## InGaZnO4 (indium gallium zinc oxide) in P2/m, Se_{O} center, Ga and Zn ordered in rows, charge +2, on the O site with 2 Ga at 1.90 Å and 2 Zn at 1.99 to 2.34 Å, atom: O with 1 Se at 1.84 Å and 2 In at 2.16 to 2.48 Å, 1.8 Å from the defect
PBEsol ΔSCF on r²SCAN geometries results
remark: such values missed their lab check
core-level O 1s binding-energy shift (relative to the same site in the perfect crystal): 1.65 eV
core-level O 1s binding-energy shift (relative to the mean over O's sites in the perfect crystal): 1.42 eV